First-principles data

Compound	Space group	Case	Method	Electron affinity by HSE06 at the most stable face [eV]
(01-12) CsZr2As3O12 surface	R-3c, No. 167	-	HSE06, with the vacuum from r²SCAN+rVV10	2.06
GaTi2VO8	Pc	(010) surface	HSE06, with the vacuum from r²SCAN+rVV10	6.29